Computed values

| formula | case | functional | remark | adsorption energy relative to that on the clean surface (positive = destabilized) [eV] |
|---|---|---|---|---|
| NbI5 adsorbed on Si-terminated NbSi2(10-12) precovered with 6.5 CH3 per nm² | 1.53 nm² cell | rev-vdW-DF2 | this method missed its lab check on clean surfaces; the surface itself rearranges; includes a transfer of charge that depends on the cell, and is probably overstated; an adsorbed state may be short-lived; it may split as it lands; may include a further rebuilding of the surface; it binds differently on the clean surface | 2.38 |